| crystal | symmetry | functional | magnetization M [μB per atom] |
|---|---|---|---|
| cubic EuCrAmZrO6 | F-43m, no. 216 | r2SCAN+U | 1.60 |
| monoclinic LiCo(CO3)2·4H2O | Cc, no. 9 | r2SCAN+U+rVV10 | 0.00 |